Calculated properties

r²SCAN run on intermetallic AuAgPd2In2 (space group P3m1, #156), +3% biaxial strain parallel to (0001) finished: strain normal to the (0001) plane = -2.093 %